When the reaction Ru(C6H6)(chd) → C12H13Ru* + H* (by C-H scission; Ru(C6H6)(chd) = (benzene)(1,3-cyclohexadiene)ruthenium) at a full inhibitor layer of acetic acid (bound by AcOH → C2H3O2* + ½ H2; 7.6 per nm²), less one molecule per cell, on clean ruthenium (0001) surface (surface cell area 1.57 nm²) is calculated with r2SCAN+rVV10, the Bader charge on the reacting Ru atom in the transition state is 0.15 e, the Bader charge on the reacting C atom in the transition state is -0.15 e and the Bader charge on the reacting H atom in the transition state is -0.02 e.
When wurtzite AlN with Y on 16.7% of the cation sites ((0001) film at -3% biaxial strain, one quasi-random Al40Y8N48 cell, uniform polarization reversal through the layered hexagonal structure) is calculated with r2SCAN, the P$_{sp}$ (half the switching charge along c) is 136.1 μC cm⁻².
We ran rev-vdW-DF2 on the decomposition of adsorbed CO$_{2}$ to adsorbed CO and adsorbed O on silicon-terminated tetragonal MoSi$_{2}$(112) with 12.1 preadsorbed oxygen atoms per square nanometer (supercell area of 1.24 nm²) (remark: this method missed its lab check on clean surfaces' barriers; the surface itself rearranges; the layer rearranges into a higher form than its reference, and a lower one may exist; the layer has a lower arrangement that the search missed; the barrier may be too high, as the path starts above the reactants' lowest state; may include a further rebuilding of the surface) and found that its reverse activation barrier from the separately adsorbed products is 1.56 eV.
When the point defect Cl$_\text{i}$ in tetragonal Ru$_{2}$Al$_{3}$ (No. 139) (in equilibrium with Cl$_{2}$ at 1 bar, compound phases excluded) is calculated with PBEsol on rescaled r2SCAN geometries (remark: not checked against measurements), the common logarithm of the equilibrium Cl-to-host atom ratio in solid solution at 100 °C is -57.9, the common logarithm of the equilibrium Cl-to-host atom ratio in solid solution at 400 °C is -34.5 and the common logarithm of the equilibrium Cl-to-host atom ratio in solid solution at 800 °C is -23.6.